| formula | space group | case | functional | remark | result |
|---|---|---|---|---|---|
| polar orthorhombic Hf0.5Zr0.5O2 (space group 29) with a cation-site Si fraction of 6.25% | - | (111)-oriented film at 0% epitaxial strain, biaxial, one Hf15Zr15Si2O64 special quasirandom structure, uniform switching through the Pbcm phase, oxygen ions passing through the cation planes | r2SCAN+rVV10 | - | mean travel of the anions relative to the cations 0.831 Å; effective charge of an anion over its travel -2.03 e |
| Ir(111) with a quarter monolayer of O adsorbed at fcc hollows in a (2×2) pattern | - | surface Ir atom (bonded to 9 Ir, and to C and Al of the adsorbate; 1.1 Å below the adsorbate-free surface's top heavy atom) beside reacted AlMe2Cl (split into CH3AlCl (on Ir and O) and CH3 (on O)), adsorbate coverage of 0.98 per nm² | r2SCAN on r2SCAN+rVV10 geometries | other products may be lower | Bader charge of Ir (ground state) -0.12 e; Bader charge of Ir (with the core hole, counting its charge) -0.25 e |
| AsH3 adsorbed on dried amorphous SiO2, with strained, exposed Si and 1.4 free OH per nm² | - | coverage 0.69 per nm², intact | r2SCAN+rVV10 | this method missed its lab check; one small patch, and a learned potential made the glass; the surface is metastable, as it has a lower form | adsorption energy (negative if bound) -0.39 eV |
| bare TiN(100) vs. a-SiO2, σ(OH) = 4.1 nm⁻² | - | initial uptake of MoCl5 after the inhibitor hexanethiol (100 Pa; a full layer wherever it stays), precursor supplied at 10 Pa | transition-state theory on optB88-vdW//r2SCAN+rVV10 (no better than guessing on published processes) | r2SCAN+rVV10 missed its lab check on sticking probabilities; first steps on ideal surfaces, not a film's selectivity; one patch of a glass that a learned potential made; the limits are for a further step that takes 1 s or no time; the slab has a lower form; this approach missed its lab check on selectivity; uptake on SiO2 may be too low; uptake on TiN(100) is rough | lower limit of log10 of the uptake rate on TiN(100) over that on SiO2 (250 °C) -28.5; lower limit of log10 of the uptake rate on TiN(100) over that on SiO2 (400 °C) -22.9; lower limit of log10 of the uptake rate on TiN(100) over that on SiO2 (550 °C) -20.3; upper limit of log10 of the uptake rate on TiN(100) over that on SiO2 (250 °C) -24.7; upper limit of log10 of the uptake rate on TiN(100) over that on SiO2 (400 °C) -20.1; upper limit of log10 of the uptake rate on TiN(100) over that on SiO2 (550 °C) -16.8 |
| polar Pca2₁ phase of Hf0.5Zr0.5O2 with 18.8 cat.% La and compensating vacancies on 4.69% of O sites | - | 0 GPa, Hf13Zr13La6O61 quasirandom supercell, single configuration, single domain, 1-axis on the long axis, 3-axis on the polarization vector as defined from cubic fluorite | r2SCAN+rVV10 | not checked against measurements; the polar phase is strongly distorted; functionals disagree widely | piezoelectric constant e33 -0.06 C/m² |
| elementary step SiCl2CH3* + * → CH3* + SiCl2* on Si-terminated CoSi2(111) | - | - | RPBE//rev-vdW-DF2 | not checked against measurements | reaction energy (each species adsorbed separately) 0.09 eV |
| hexafluorobutadiene adsorbed on fluorinated monoclinic ZrO2(-111), with 18.0 F per nm² | - | associative (non-dissociative) adsorption at 0.75 nm⁻² | rev-vdW-DF2//r2SCAN+rVV10 | not checked against measurements; the surface is metastable, as it has a lower form | adsorption energy (negative if bound) -0.42 eV |
| gas-phase ligand exchange Ir(acac)(cod) + AlH3 → IrH(cod) + AlH2(acac) | - | acac: acetylacetonate, cod: 1,5-cyclooctadiene | PBE0-D3(BJ)//ωB97X-D3(BJ) | not checked against measurements | transition-state enthalpy at 298 K (relative to the separated reactants, singlet path, step 2 of 2) -176.9 kJ/mol |
| non-crystalline In–Ga–Zn oxide with [In]:[Ga]:[Zn] = 1:2:1 | - | O atom (bonded to 1 In, 1 Ga and 1 Zn; 3.73 Å from the defect) at interstitial H (charge +1; as a hydroxyl; nearest metals Ga at 2.4 Å, Ga at 2.4 Å, Zn at 2.4 Å, Ga at 2.7 Å and Zn at 2.8 Å) | DFT (r2SCAN) | such values missed their lab check; a learned potential made the glass | quadrupole coupling C_Q of ¹⁷O 5.61 MHz; field-gradient asymmetry η 0.39 |
| gas-phase adduct of TiCl4 with HCOOH preceding protonolysis to Ti(HCOO)Cl3 and HCl | - | spin-zero state | ωB97X-D3(BJ) | - | entropy at 298 K and 1 bar relative to the separated reactants -149.8 J/(mol K); total Hirshfeld charge on the first reactant's atoms -0.17 e |
| a rearranged form of amorphous Al2O3 with OH, after replacing 3.6 OH per nm² by F | - | 1.11 nm² cell | r2SCAN+rVV10 | a rebuilt layer, which a real surface needn't reach; one patch of a glass that a learned potential made | highest occupied level of the slab's upper half (relative to vacuum) -7.06 eV; lowest unoccupied level of the slab's upper half (relative to vacuum) -2.69 eV |
| gaseous ZrClBr2 | - | name: dibromochlorozirconium | CCSD(T)//ωB97X-D3(BJ) | not checked against measurements | adiabatic ionization energy 7.76 eV; vertical electron affinity 1.42 eV |
| the reaction 3 Ir(acac)(CO)2(g) + 5/3 Si3H8(g) → Ir3Si5(s) + 3 CH3C(O)CHCCH2(g) + 3/2 CO2(g) + 9/2 CO(g) + 20/3 H2(g) + 3/2 H2O(g) | - | acac: acetylacetonate | RPBE//rev-vdW-DF2 | this method missed its lab check, putting depositions too far uphill | electronic reaction energy 2.25 eV; reaction free energy with each gas at 1 bar (200 °C) -6.40 eV; reaction free energy with each gas at 1 bar (300 °C) -8.01 eV; reaction free energy with each gas at 1 bar (400 °C) -9.62 eV |
| clean Co(0001) surface | - | full inhibitor layer of ethanol (bound by EtOH → C2H5O* + ½ H2), in-plane cell area 1.47 nm², areal density of 5.4 molecules/nm² | r2SCAN+rVV10 | - | diameter of the widest opening once the most weakly held molecule is removed 2.7 Å; fraction of the surface covered by the molecules' van der Waals spheres 0.95; diameter of the widest opening 0.4 Å; mean height of the molecules' top atoms above the surface 4.5 Å |
| dicobalt hexacarbonyl tert-butylacetylene adsorbed on W(110), with half a layer of O in threefold hollows (2×1) | - | associative (non-dissociative) adsorption at 0.59 nm⁻² | r2SCAN+rVV10 | a bond of the surface opens | net Bader charge on the adsorbate -2.23 e; work function change on adsorption -0.15 eV |
| shorted metal-ferroelectric-metal structure of Pca2_1 ZrO2(001) with Ag(111) as top and bottom electrodes | - | 8 cation planes thick, fcc Ag strained to fit the film, abrupt single-domain model, polarization counted from cubic fluorite, at the interface that the polarization points away from | r2SCAN+rVV10 | not checked against measurements; the electrode is strained by up to 5.3%; the film reconstructed here | distance from the film's outermost cations to the electrode's first plane 3.20 Å; buckling of the electrode's first plane 0.33 Å; Bader charge of the nearer half of the electrode 2.19 e/nm²; mean Bader charge of the film's outermost O -1.26 e; greatest height of the film's O beyond its outermost cations 1.35 Å |
| intermediate in the aqueous cleavage of the Si-Si bond of Si(SiH3)2(OH)-SiH3 (a cluster model of silicon) by water (helped by HF) | - | 3 further explicit waters, etchant at 1 mol/L, associative path; at this point: adduct | ωB97M-V/SMD//B3LYP-D4 | - | Si-Si Wiberg bond order (bond to the leaving group) 0.77; intrinsic atomic orbital charge on the central Si 0.72 e; intrinsic atomic orbital charge on the leaving Si 0.15 e |
| an O vacancy in amorphous Ga-Zn oxide (Ga:Zn = 2:1) | - | 168-atom sample no. 2, Fermi level at the conduction band minimum, against ½O2 | DD-PBE0 | a learned potential made the glass; not checked against measurements | formation energy at the most stable site (charge +2) 4.59 eV; formation energy at the most stable site (charge 0) 2.95 eV |
| single Mo atom adsorbed on Mo(211) | - | - | transition-state theory on r2SCAN+rVV10 | this method missed its lab check on barriers; the program warned about an electronic state; the slab's magnetism may be an artefact | rate per path of hopping in the second easiest direction (25 °C) 2.6e-27 s⁻¹; rate per path of hopping in the second easiest direction (100 °C) 1.7e-19 s⁻¹; rate per path of hopping in the second easiest direction (250 °C) 1.3e-10 s⁻¹; rate per path of hopping in the second easiest direction (400 °C) 1.1e-05 s⁻¹ |
| gaseous AlMe2(OAc) | - | name: (acetato)dimethylaluminium | ωB97M-V//ωB97X-D3(BJ) | the ion is at best metastable | C 2p share of the extra electron's orbital in the relaxed anion 47 %; O 2p share of the extra electron's orbital in the relaxed anion 27 %; C 2s share of the extra electron's orbital in the relaxed anion 7 %; H 1s share of the extra electron's orbital in the relaxed anion 7 %; Al 3p share of the extra electron's orbital in the relaxed anion 6 %; share of the extra electron's orbital in the relaxed anion that lies outside the free atoms' occupied shells 5 % |
| (210) twin boundary in m-HfO2 | - | - | DFT (r2SCAN) | not checked against measurements; a lower structure may exist | grain boundary energy 1.608 J/m²; excess volume per area 0.06 Å |
| P21/c HfO2 co-doped with 12.5% Al and 6.25% Si on the cation sublattice, charge-compensated by vacancies on 3.12% of O sites | - | stress-free, Hf26Al4Si2O62 SQS supercell, one configuration | r2SCAN+rVV10 | not checked against measurements | shortest edge of the pseudocubic cell 5.054 Å; middle edge of the pseudocubic cell 5.065 Å; longest edge of the pseudocubic cell 5.295 Å |
| Ru(0001), with a quarter layer of O in hcp hollows (2×2) | - | C atom (bonded to H, 2 C and Hf; one of 10 alike) of intact adsorbed HfCp2Me2, coverage 0.99 per nm² | r2SCAN ΔSCF on r2SCAN+rVV10 geometries | its lab check passed, but had no case like this; at best metastable, as a reacted form is lower; the hole is probably overscreened in this small cell | core-level C 1s binding energy (from the Fermi level, calibrated to one measured line) 285.31 eV |
| Si2 adspecies on the Si termination of Mo3Si(110) | - | - | rev-vdW-DF2 | - | shortest bond from adsorbate Si to surface Si 2.46 Å; shortest bond from adsorbate Si to surface Mo 2.51 Å; Si-Si bond length within the adsorbate 2.52 Å |
| OSG (SiCOH) with one methyl group per Si atom (modeled as Si22C22O33H66) | - | one CO molecule, at the bottleneck in one periodic cell, closest contact 2.55 Å between C of the gas and H of the glass, opening centred 1.36 Å from the nearest atom of the undisturbed structure | transition-state theory on r2SCAN+rVV10 | not checked against measurements; the glass is a bond-switching model; a lower path may be missing; the top is approximate, as no saddle converged; uncertain by an order of magnitude or more; a real film may be far more permeable | log10 of the permeability in mol/(m s Pa) (that cell's, dilute gas, 25 °C) -17.6; log10 of the permeability in mol/(m s Pa) (that cell's, dilute gas, 200 °C) -16.5; log10 of the permeability in mol/(m s Pa) (that cell's, dilute gas, 400 °C) -15.9 |
| amorphous oxide of indium, gallium and zinc, metal atomic ratio 2:2:1 | - | - | DFT (r2SCAN) | a learned potential made the glass | mean Bader charge of In 1.95 e; mean Bader charge of Ga 1.95 e; mean Bader charge of Zn 1.32 e; mean Bader charge of O -1.30 e |
| amorphous Ga2O3 | - | Ga atom (neighbours O at 1.81, 1.83, 1.90 and 1.90 Å; nearest metal Ga at 3.02 Å; 4.14 Å from the defect) at interstitial H (charge 0; as H on metal; nearest metals Ga at 1.8 Å, Ga at 1.9 Å, Ga at 2.4 Å, Ga at 2.9 Å and Ga at 3.0 Å) | DFT (r2SCAN) | a learned potential made the glass; the structure isn't a minimum in HSE06; this method's Ga and In couplings were 30 to 70% too small in two measured radicals; the isotropic part lacks core polarization; this form is never the stable one in HSE06 | isotropic ⁶⁹Ga hyperfine coupling 31.3 MHz; principal ⁶⁹Ga hyperfine value (smallest in size) 28.1 MHz; principal ⁶⁹Ga hyperfine value (middle in size) 28.4 MHz; principal ⁶⁹Ga hyperfine value (largest in size) 37.4 MHz |
| anatase (O2Ti) | - | Ru_Ti | hybrid DFT (HSE06) | a charge may not be stable | lowest stable charge -2 e |
| pair of neutral Sn and Sb atoms in vacuum | - | spin treatment: unrestricted, state: lowest found | scalar-relativistic r2SCAN | - | net number of unpaired spins (0.35 Å apart) 1; net number of unpaired spins (0.4 Å apart) 1; net number of unpaired spins (0.45 Å apart) 1; net number of unpaired spins (0.5 Å apart) 1; net number of unpaired spins (0.6 Å apart) 3; net number of unpaired spins (0.7 Å apart) 3 |
| OH-terminated a-MoO3 (4.1 OH/nm²) as a model for molybdenum native oxide | - | reaction HfCp(NMe2)3 → Hf(C5H5)(NMe2)2* + NMe2* (HfCp(NMe2)3 = (cyclopentadienyl)tris(dimethylamido)hafnium), surface cell area 1.46 nm², p = 10 Pa | transition-state theory on optB88-vdW//r2SCAN+rVV10 | r2SCAN+rVV10 missed its lab check on sticking probabilities; a lower path may exist; an electron probably moves on adsorption; its electronic state is in doubt; one patch of a glass that a learned potential made; the path was followed in a higher electronic state; the product can fall back, so it assumes a further step that takes 1 s; with estimated vibrations | log10 of the net rate per site in s⁻¹, ignoring competing reactions (150 °C) 4.0; log10 of the net rate per site in s⁻¹, ignoring competing reactions (250 °C) 1.5; log10 of the net rate per site in s⁻¹, ignoring competing reactions (350 °C) -1.4; log10 of the net rate per site in s⁻¹, ignoring competing reactions (450 °C) -3.5 |
| single W adatom on Ta(110) with 0.25 ML In substituted into the top layer | - | - | transition-state theory on RPBE with r2SCAN+rVV10's prefactor | not checked against measurements; probably depends on the cell's size; the added element's arrangement is assumed | rate per path of hopping in the easiest direction (25 °C) 1.9e-14 s⁻¹; rate per path of hopping in the easiest direction (100 °C) 3.4e-09 s⁻¹; rate per path of hopping in the easiest direction (250 °C) 0.0033 s⁻¹; rate per path of hopping in the easiest direction (400 °C) 6.9 s⁻¹ |
| LuPdGa2 | Cmcm | r2SCAN structure, axes a < c < b | hybrid DFT (HSE06) | - | ballistic conductance per area (across the (001) plane) 0.477 ×10¹⁵ S/m²; ballistic conductance per area (across the (100) plane) 0.528 ×10¹⁵ S/m²; ballistic conductance per area (across the (010) plane) 0.443 ×10¹⁵ S/m²; ballistic conductance per area (across the (110) plane) 0.513 ×10¹⁵ S/m²; ballistic conductance per area (across the (101) plane) 0.523 ×10¹⁵ S/m²; ballistic conductance per area (across the (011) plane) 0.490 ×10¹⁵ S/m² |